Calculated properties

With PBE+D3, we obtain for In3AlP2As2 [R3m, #160] a calculated E_g (direct) of 0.278 eV. With HSE06@PBE, we obtain for Li2MgSi2O6 [R-3, #148] (under 12 GPa) a calculated E_g (direct) of 8.767 eV.